crystal & symmetry & lab value & method & formation enthalpy [eV per atom] \\
\hline
BaZn & Pm-3m & - & r2SCAN meta-GGA & -0.16 \\
Co$_{12}$Pt$_{17}$ & I$\bar{4}$3m & - & r2SCAN meta-GGA & -0.08 \\
Tb2SnTe & R-3m & - & HSE06 hybrid DFT & -1.25 \\
Rb$_{2}$CO$_{3}$ (rubidium carbonate) & P2$_{1}$/c & formation enthalpy = -1179 kJ/mol, or -2.037 eV/atom (298 K) & r2SCAN+rVV10 & -1.93 \\